First-principles data

Task: estimate the r2SCAN result for an In atom (bonded to 5 O at 1.99 to 2.35 Å) in amorphous InGaZnO4 with a low mass density of 5.24 g cm⁻³ (melt-quench model no. 4, without defects) (remark: such values missed their lab check, which had only other elements; a learned potential made the glass; the sign means little, as η is near 1).
Answer: C_Q(¹¹⁵In) -220 MHz and quadrupole asymmetry parameter η 0.98